- triclinic SrPS4 (010) surface in #2, 12.7 Å thick layer: r2SCAN surface energy γ 0.2 J m-2
- hexagonal Cr3N (11-20) surface in #182, 9.2 Å thick layer: HSE12s (remark: doubtful: it includes the strain energy of another functional's geometry) surface energy γ 2.4 J m-2
- trigonal NbTaCN (11-20) surface in #156, 7.4 Å thick layer: PBEsol surface energy γ 3.1 J m-2
- tetragonal AgAuMg2Ba (100) surface in #107, 4.5 Å thick layer: PBEsol surface energy γ 0.7 J m-2
- tetragonal ZnIr5Ta4 (110) surface in #123, 8.1 Å thick layer: optPBE-vdW (remark: doubtful: it includes the strain energy of another functional's geometry) surface energy γ 2.7 J m-2
- orthorhombic AlAg (001) surface in #59, 18.9 Å thick layer: TM (remark: doubtful: it includes the strain energy of another functional's geometry) surface energy γ 1.8 J m-2
- CrCo5 in C2/m, (100) surface, 7.3 Å film: MEAM (force field) surface energy γ 2.0 J m-2
- orthorhombic thallic fluoride (TlF3) in #62, (010) face, 3.5 Å thick layer: HSE06 surface energy γ 0.2 J m-2
- hexagonal Au4LaBa (11-20) surface in #191, 4.8 Å thick layer: HSE06 (remark: doubtful: it includes the strain energy of another functional's geometry) surface energy γ 0.8 J m-2
- tetragonal magnesium germanium nitride (MgGeN2) in #122, (110) face, 5.0 Å thick layer: HSE06 surface energy γ 1.9 J m-2
- Fe2Co3Ga in P-3m1, (10-10) surface, 6.9 Å film: r2SCAN+rVV10 (remark: doubtful: it includes the strain energy of another functional's geometry) surface energy γ 3.0 J m-2
- cubic CuAuBa2 (110) surface in #225, 8.2 Å thick layer: HSE06 (remark: doubtful: it includes the strain energy of another functional's geometry) surface energy γ 0.4 J m-2
- orthorhombic NiIrY2 (010) surface in #38, 5.8 Å thick layer: r2SCAN surface energy γ 1.6 J m-2
- RbBr2Cl in Cm, (010) surface, 7.7 Å film: LDA (remark: doubtful: it includes the strain energy of another functional's geometry) surface energy γ 0.2 J m-2
- orthorhombic CoV5 (010) surface in #65, 12.2 Å thick layer: HSE06 (remark: doubtful: it includes the strain energy of another functional's geometry) surface energy γ 3.2 J m-2
- Sc2MoO6 in P42/mnm, (001) surface, 13.9 Å film: HSE06 surface energy γ 1.4 J m-2
- rhombohedral AuMg2Ba (11-20) surface in #160, 4.8 Å thick layer: PBEsol surface energy γ 0.6 J m-2
- hexagonal AuTa4SiC2 (11-20) surface in #187, 4.8 Å thick layer: MACE-MPA-0 (machine-learned potential) surface energy γ 2.3 J m-2
- hexagonal elemental iron (Fe) in #191, (10-10) face, 7.8 Å thick layer: r2SCAN (remark: doubtful) surface energy γ 2.4 J m-2 [experiment: Fe (phase not stated): mean surface energy = 1.95 J/m² (solid-vapor surface)]
- tetragonal CuZr4As (101) surface in #124, 8.3 Å thick layer: PBEsol surface energy γ 1.8 J m-2
- PtNiO2 in R-3m, (11-20) surface, 8.5 Å film: N12 (remark: not the ground state; doubtful: it includes the strain energy of another functional's geometry) surface energy γ 1.1 J m-2
- monoclinic Mo8NbTa2 (100) surface in #12, 7.8 Å thick layer: PET-OMat-S (machine-learned potential) surface energy γ 3.1 J m-2
- rhombohedral Ga4Co3 (0001) surface in #166, 12.8 Å thick layer: LDA (remark: doubtful: it includes the strain energy of another functional's geometry) surface energy γ 1.7 J m-2
- orthorhombic Ga2Ta4N (100) surface in #55, 10.8 Å thick layer: PBEsol surface energy γ 2.9 J m-2